DFT results

- wurtzite ZnO, Sn_Zn–Si_Zn center, charge +2, atom: O with 1 Si at 1.62 Å and 2 Zn at 2.05 Å, 1.6 Å from the defect: r2SCAN ΔSCF (remark: such values missed their lab check) ΔEB(O 1s) relative to the perfect crystal 1.22 eV, O 1s initial-state CLS vs. defect-free bulk 0.95 eV, ΔEB(O 1s) due to final-state effects (vs. the pristine host) 0.27 eV